## NH₂/NH-terminated amorphous Si₃N₄ (4.3 NH₂/nm², 4.3 NH/nm²), CF3COOH adsorbed, simulation cell cross-section 1.16 nm²
r2SCAN+rVV10 results
remark: one patch of a glass that a learned potential made; the slab has a lower form
shortest distance from the molecule's H to the surface's N: 1.73 Å
shortest distance from the molecule's O to the surface's H: 2.28 Å
elongation of the molecule's most stretched O-H bond on adsorption: 6 %
net Bader charge of the adsorbed molecule: -0.11 e

## amorphous Si₂N₂O substrate exposing 1.7 NH₂, 3.4 OH and 3.4 NH sites per square nanometer, aniline adsorbed, simulation cell cross-section 1.18 nm²
r2SCAN+rVV10 results
remark: one patch of a glass that a learned potential made; the slab has a lower form
shortest distance from the molecule's H to the surface's N: 2.06 Å
net Bader charge of the adsorbed molecule: 0.02 e